DFT results

Formula & Symmetry & Case & lab value & Method & Calculated band gap [eV] \\
\hline
orthorhombic CuGaHg$_{2}$S$_{2}$Se$_{2}$ & Fmm2, #42 & (1+1) SL & - & N12-SX & 0.66 \\
tetragonal palladium boride Pd$_{2}$B & I4/mcm, #140 & - & - & rev-vdW-DF2 & 0.00 \\
hexagonal YLu intermetallic & P$\bar{6}$m2, #187 & (1+1) SL & - & hybrid DFT (HSE06) & 0.00 \\
hexagonal AsCs$_{2}$PZn$_{2}$ & P$\bar{6}$m2, #187 & (1+1) SL & - & hybrid DFT (HSE06) & 1.00 \\
Ca2PdIrIn & Pmmn & 2 + 2 superlattice & - & vdW-DF-C09 & 0.00 \\
monoclinic osmium ruthenium nitride OsRuN$_{4}$ & P2/m, #10 & (1+1) SL & - & LAK & 0.00 \\
orthorhombic Y$_{2}$AlSn$_{2}$ intermetallic & Immm, #71 & - & - & BLYP & 0.00 \\
YZrCo2Al & Imm2 & - & - & hybrid DFT (HSE06) & 0.00 \\
tetragonal palladium platinum nickel germanide PdPtNi$_{2}$Ge$_{2}$ & P4mm, #99 & (1+1) SL & - & hybrid DFT (HSE06) & 0.00 \\
monoclinic PdAuIn$_{3}$ intermetallic & P2/m, #10 & (1+1) SL & - & DFT-PBEsol & 0.00 \\
tetragonal Ti$_{2}$MoCu intermetallic & P4/mmm, #123 & - & - & DFT (r2SCAN) & 0.00 \\
Ge & P43212 & - & - & HSEsol & 0.93 \\
tetragonal FMgPSr & P4/nmm, #129 & - & - & DD-r2SCANH & 3.05 \\
CaYS2 & P4/mmm & - & - & hybrid DFT (HSE06) & 0.00 \\
Si & P43212 & - & Si (diamond, Fd-3m): band gap 1.17 eV & hybrid DFT (HSE06) & 1.70 \\
tetragonal V$_{5}$Cu intermetallic & P4/mmm, #123 & - & - & hybrid DFT (HSE06) & 0.00 \\
tetragonal Y$_{3}$Ru$_{2}$Zn intermetallic & P4/mmm, #123 & - & - & WC & 0.00 \\
Ba4SbBiO & I4mm & - & - & DFT-PBEsol & 0.51 \\
tetragonal Al$_{2}$CLu$_{6}$O & P4/mmm, #123 & (1+1) SL & - & MS2 & 0.00 \\
orthorhombic ordered Sc$_{0.5}$In$_{0.5}$N & Pmn2$_{1}$, #31 & (2+2) SL & - & hybrid DFT (HSE06) & 2.51 \\
rhombohedral AsCu$_{3}$KPRb$_{2}$ & R3m, #160 & - & - & hybrid DFT (HSE06) & 2.09 \\
CoSiGe & P4/mbm & 1 + 1 superlattice & - & MS2 & 0.00 \\
BaCdSb2 & P4/nmm & - & - & DFT (r2SCAN) & 0.00 \\
orthorhombic niobium vanadium carbide NbVC$_{2}$ & Pmmn, #59 & (4+4) SL & - & DFT-PBEsol & 0.00 \\
NaCl-type indium monoarsenide & - & - & InAs (sphalerite, F-43m): band gap 0.36 eV (at Γ) & HSE12 & 0.00 \\
trigonal Cu$_{2}$GeNi$_{2}$SiSr$_{2}$ & P3m1, #156 & (1+1) SL & - & hybrid DFT (HSE06) & 0.00 \\
stannite Cu2CdGeSe4 & I-42m & - & band gap 1.29 eV (α, stannite type) & PBE0 & 1.56 \\
chalcopyrite CGSe & I$\bar{4}$2d, #122 & - & band gap 1.68 eV (chalcopyrite, 300 K) & DFT (r2SCAN) & 0.56 \\
RbKNb2O6 & Amm2 & 2 + 2 superlattice & - & DFT-PBEsol & 2.05 \\
trigonal Mg$_{2}$PbSe$_{2}$SnTe$_{2}$ & P3m1, #156 & (2+2) SL & - & hybrid DFT (HSE06) & 1.40 \\
SrPtSn2Ge & I4mm & - & - & revTPSS & 0.00 \\
SrH2S2 & - & sheet & - & HSE12s & 4.93 \\